First-principles data

Within rVV10, W3TiS5Te3 (P3m1) is found to have a bulk modulus K of 49 GPa.
Within PET-OMat-S (machine-learned potential), Hf5In (P-62m) is found to have a bulk modulus K of 106 GPa.